According to PBEsol ΔSCF on r2SCAN geometries, F on N's site next to Mg on Ga's site in wurtzite GaN (space group P63mc) (charge +1, atom: F with 1 Mg at 2.05 Å and 3 Ga at 2.19 to 2.28 Å, part of the defect) (remark: such values missed their lab check, which had only other elements) has a F 1s core-level shift with respect to F_N in the +2 charge state of -0.12 eV.
At the HSE06 ΔSCF on r2SCAN+rVV10 geometries level, an F atom (bonded to C, and to Si of the surface) of intact adsorbed CH3F on p(2×2) asymmetric-dimer reconstruction of clean Si(100) (adsorbed at an areal density of 0.85/nm²) (remark: not checked against measurements; less sure, as electrons probably drifted into a level that the hole pulls down) shows a F 1s binding energy minus that of F bonded to C in gaseous CH3F of -0.34 eV.